DFT results

According to B3LYP-D4/C-PCM, the second transition state in the aqueous cleavage of the Ge-H bond of GeH2(SiH3)-H (a cluster model of SiGe) by OH⁻ with N(CH3)4⁺ (3 further explicit waters, etchant at 1 mol/L, its parts already together, direct path with no adduct; at this point: H transfer) has a distance between the central Ge and the leaving H of 3.443 Å and an imaginary frequency magnitude of 934 1/cm.
At the B3LYP-D4/C-PCM level, the intermediate in the aqueous oxidation of the Ge-H bond of GeH(GeH3)(OH)-H (a cluster model of germanium) by H2O2 (3 further explicit waters, etchant at 1 mol/L, multistep oxidation; at this point: adduct) shows a distance between the central Ge and the leaving H of 1.539 Å.